Computed values

rhombohedral In2Ga2Sb3P (R3m, No. 160), uniaxial strain ε = +4.5% along [11-20] / GGA-PBE / mean transverse strain -1.282 %
hexagonal CoPd (P-6m2, No. 187), uniaxial strain ε = -0.75% along [0001] / GGA-PBEsol / mean transverse strain 0.196 %
trigonal SnSiGe2 (P3m1, No. 156), uniaxial strain ε = +3% along [11-20] / LDA / mean transverse strain -0.677 %
rhombohedral Ru4Ge3C (R3, No. 146), uniaxial strain ε = +0.5% along [0001] / GGA-PBE / mean transverse strain -0.111 %
InGaAl2N4 (P-42m), +1.6% uniaxial strain along [001] / GGA-PBEsol / mean transverse strain -0.567 %
trigonal ScTaSe2Te2 (P3m1, No. 156), uniaxial strain ε = +2% along [11-20] / PBE+D3(BJ) / mean transverse strain -0.695 %
calcite-type CoCO3, uniaxial strain ε = +1.5% along [0001] / GGA-PBE / mean transverse strain -0.314 %
trigonal MgZn4O5 (P3m1, No. 156), uniaxial strain ε = +2% along [1-100] / GGA-PBEsol / mean transverse strain -0.703 %